| compound | symmetry | method | density ρ [g cm⁻³] | formation energy ΔEcp relative to the most competing phases [meV per atom] | cohesive energy [eV per atom] | D(EF) [per eV per atom] |
|---|---|---|---|---|---|---|
| YbMnB₄ | Cmmm, no. 65 | r2SCAN meta-GGA | 8.00 | -81 | 5.61 | 0.14 |